First-principles data

At the DFT-r2SCAN level, Zr substituting for Ca in cubic calcium difluoride (space group Fm-3m) shows a distance from the Zr atom to its nearest neighbour, F (charge -2) of 2.34 Å and a displacement of the Zr atom from the lattice site (charge -2) of 0.30 Å.